Computed values

When a free-standing (001) slab of polar orthorhombic (Pca21) ZrO2 with 6 cation layers (polar along c, 1×2 in-plane supercell, 2 ion pairs adsorbed (OH⁻ on the positive side, H⁺ on the negative side), 2 substitutional yttrium on zirconium sites and 1 oxygen vacancy per 53 Å² supercell, dopants in the cation plane nearest the positive polar surface) is calculated with PBEsol on r2SCAN+rVV10 geometries (remark: not checked against measurements; includes a lasting rearrangement of the host), the solution energy relative to bixbyite Y2O3 and monoclinic ZrO2 is -0.209 eV per Y.